First-principles data

crystal  system  functional  remark  total electron-impact ionization cross section at 15 eV [Å²]  total electron-impact ionization cross section at 20 eV [Å²]  total electron-impact ionization cross section at 30 eV [Å²]  total electron-impact ionization cross section at 50 eV [Å²]  total electron-impact ionization cross section at 70 eV [Å²]  total electron-impact ionization cross section at 100 eV [Å²]
gaseous GeF4(NCMe)  name: (acetonitrile)tetrafluorogermanium  binary-encounter-Bethe (BEB) theory on G0W0 levels//ωB97X-D3(BJ)  not checked against measurements  0.143  2.21  6.46  10.9  12.6  13.1